Simulation summary

α-cristobalite SiO2(101) surface with 4.9 single silanol groups/nm², reaction O-TiBr3* + H2O → O-TiBr2(OH)* + HBr (co-reactant's ligand exchange; following O-H* + TiBr4 → O-TiBr3* + HBr; the grafted Ti is bonded to one O of the surface), 1.63 nm² supercell / r²SCAN+rVV10 / length of the newly formed Ti–O bond in the product: 1.77 Å / length of the newly formed H–O bond in the product: 0.97 Å